- methylated amorphous SiO2 (a model of SiOCH), with 2.8 Si-CH3 and 1.4 OH per nm², reaction OH* + OctPO3H2 → C8H18O3P* + H2O (OctPO3H2 = octylphosphonic acid), 2.90 nm² cell: HSE06-D3(BJ)//r2SCAN+rVV10 (remark: not checked against measurements; one patch of a glass that a learned potential made; the slab may have a lower form) reaction energy (from the separated reactants to the adsorbed products) -1.08 eV, reaction energy (from the separated reactants to the separated products) -0.61 eV, desorption energy of the gaseous product 0.47 eV
- a-Al$_{2}$O$_{3}$ with a surface OH coverage of 7.2 per nm², reaction O-H* + Ru(dmbd)(CO)3 → O-Ru(CO)3(dmbd·H)* (Ru(dmbd)(CO)3 = tricarbonyl(2,3-dimethylbutadiene)ruthenium), supercell area of 1.11 nm²: ωB97M-V//r2SCAN+rVV10 (remark: not checked against measurements; one patch of a glass that a learned potential made; the slab has a lower form) reaction energy (from the separated reactants to the adsorbed products) -0.23 eV
- CH$_{3}$CHCH$_{2}$N(CH$_{3}$)CH$_{3}$* → CH$_{3}$CHCHN(CH$_{3}$)CH$_{3}$* + H* on Ni/Si-terminated NiSi(111): RPBE//rev-vdW-DF2 (remark: not checked against measurements) reaction energy (each species adsorbed separately) 0.07 eV
- reaction Mo(C6H6)* → Mo(cyclo[CCHCHCHCHCH])* + H* on Mo(111): optB88-vdW//rev-vdW-DF2 (remark: this method puts whole depositions too far uphill) reaction energy (each species adsorbed separately) -0.06 eV
- CH$_{2}$CH* → C$_{2}$H$_{2}$* + H* on the Si-terminated C54-TiSi$_{2}$(111) surface: optB88-vdW//rev-vdW-DF2 (remark: not checked against measurements) reaction energy (each species adsorbed separately) -0.02 eV
- the reaction AlH(CH3)* → AlH* + CH3* on Al/Sc-terminated Al3Sc(111): rev-vdW-DF2 (remark: this method puts whole depositions too far uphill) reaction energy (each species adsorbed separately) 0.48 eV
- the reaction Al(acac)(CH3)* → Al(acac)* + CH3* on Al/Co-terminated CoAl(110), acac: acetylacetonate: optB88-vdW//rev-vdW-DF2 (remark: this method puts whole depositions too far uphill; the program warned about an electronic state) reaction energy (each species adsorbed separately) 0.18 eV
- clean Ru(0001), reaction RuO4 → RuO3* + O* at a full inhibitor layer of (dimethylamino)trimethylsilane (bound by SiMe3(NMe2) → SiC5H14N* + ½ H2; 1.9 per nm²), less one molecule per cell,, supercell area of 1.57 nm²: rev-vdW-DF2//r2SCAN+rVV10 (remark: not checked against measurements; its electronic state is in doubt) reaction energy (from the separated reactants to the adsorbed products) -4.96 eV
- Y$_{2}$O$_{3}$ in the amorphous state, reaction Y-O + HF → Y-F + H-O of one molecule with one Y-O bond, at one representative 2.19 Å Y–O bond, attacked Y coordinated by 6 O, leaving O by 4 Y at 107°, 110° and 133° to that bond: PBE0-D3(BJ) on r2SCAN+rVV10 geometries (remark: the same calculation in r2SCAN+rVV10 missed its lab check on reaction energies; a learned potential made the glass; other bonds change too; the search is unsure in glasses with a metal; the molecule falls apart with no barrier; the attacked bond doesn't fully break) reaction energy (from the free gas and the empty glass, negative if favourable) -1.18 eV
- the reaction IrF* → Ir* + F* on Ir(111): optB88-vdW//rev-vdW-DF2 (remark: this method puts whole depositions too far uphill) reaction energy (each species adsorbed separately) 1.34 eV
- the reaction Ti(N(CH3)2)(Cp)* → Ti(Cp)* + N(CH3)2* on Al-terminated Al3Ti(110): optB88-vdW//rev-vdW-DF2 (remark: this method puts whole depositions too far uphill) reaction energy (each species adsorbed separately) -0.03 eV
- clean Co(0001), reaction AcOH → OAc* + H* (by O-H scission; AcOH = acetic acid), supercell area of 0.84 nm²: r2SCAN+rVV10 (remark: not checked against measurements) reaction energy (from the separated reactants to the adsorbed products, with the surface annealed) -1.79 eV
- clean W(110), reaction [C4H4S]* + Mo(CO)6 → [C4H4S]Mo(CO)5* + CO at a full inhibitor layer of thiophene (bound by thiophene → C4H4S*; 2.7 per nm²), supercell area of 1.48 nm²: r2SCAN+rVV10 (remark: not checked against measurements; other bonds change too) reaction energy (from the separated reactants to the adsorbed products) -2.33 eV, reaction energy (from the separated reactants to the separated products) 0.45 eV
- Ir(CO)(ads) → Ir(ads) + CO(ads) on IrSi(011) (Si termination, axis order b < a < c): optB88-vdW//rev-vdW-DF2 (remark: this method puts whole depositions too far uphill) reaction energy (each species adsorbed separately) 0.94 eV
- amorphous TiO2, reaction Ti-O + NH3 → Ti-NH2 + H-O of one molecule with one Ti-O bond, at one 1.92 Å bond picked for a low transition state, with the attacked Ti bonded to 5 O, and the leaving O to 3 Ti at angles of 105° and 114° to the bond: PBE0-D3(BJ) on r2SCAN+rVV10 geometries (remark: the same calculation in r2SCAN+rVV10 missed its lab check on reaction energies; a learned potential made the glass; other bonds change too; the search is unsure in glasses with a metal; the attacked bond doesn't fully break) reaction energy (from the free gas and the empty glass, negative if favourable) -0.04 eV
- SiH$_{3}$Cl* → SiH$_{3}$* + Cl* on Si-terminated CoSi$_{2}$(111) with 16.1 Si/nm² preadsorbed, A = 1.12 nm²: optB88-vdW//rev-vdW-DF2 (remark: not checked against measurements) reaction energy (each species adsorbed separately) -0.95 eV